Task: estimate the hybrid DFT (HSE06) result for an O vacancy with added N near the interface of amorphous SiO2 on β-Ga2O3(-201) (1.0 Å into the β-Ga2O3 from interface 1) (remark: one site in one model; this method missed its lab check).
Answer: one third of the trace of the 14N hyperfine tensor A, atom with the most spin, charge state +2 29.1 MHz

Task: estimate the hybrid DFT (HSE06) result for an O vacancy next to 2 substitutional N on 2 neighboring O sites, near the interface of amorphous Al₂O₃ on amorphous SiO₂ (depth in a-Al₂O₃ = 1.2 Å, relative to interface 1) (remark: one site in one model; this method missed its lab check).
Answer: one third of the trace of the 14N hyperfine tensor A, atom with the most spin, charge state +3 23.3 MHz

Q: What does hybrid DFT (HSE06) give for an Al-vacancy defect near the interface of pseudomorphically strained Al₀.₅Ga₀.₅N on GaN(0001) (Al₀.₅Ga₀.₅N side of interface 2, which is the N-polar (0001̄) face of GaN, 1.0 Å in, 4 N nearest neighbours) (remark: one site in one model; this method missed its lab check)?
A: The one third of the trace of the 14N hyperfine tensor A, atom with the most spin, charge state -1 is 17.1 MHz.